Formula  Case  Method  Remark  Activation energy for reaction out of the adsorbed state from the Arrhenius equation at 250 °C [eV]  log10 of the rate constant from the adsorbed state in s⁻¹ at 250 °C  Base-10 logarithm of the reverse rate coefficient in s⁻¹ at 250 °C  log10 of the reactive sticking probability at 250 °C
amorphous SiO$_2$ with 4.1 OH per 100 Å² of surface  reaction O-H* + Hf(NMe2)4 → O-Hf(NMe2)3* + HNMe2 (Hf(NMe2)4 = tetrakis(dimethylamido)hafnium) at a full inhibitor layer of tris(dimethylamino)(methyl)silane (bound by SiMe(NMe2)3 + H* → SiC5H15N2* + C2H7N; 1.4 per nm²), 1.45 nm² supercell, gas pressure 10 Pa  transition-state theory on ωB97M-V//r2SCAN+rVV10  not checked against measurements; one patch of a glass that a learned potential made; the slab has a lower form; with estimated vibrations  0.52  4.6  4.1  -5.6